Simulation summary

Compound, Space group, Functional, Result
AtLi, "Fm-3m, #225", r2SCAN, volume 30 Å³/atom
CdGeLi2 (110), "F-43m, #216", r2SCAN+D4, work function 2.1 eV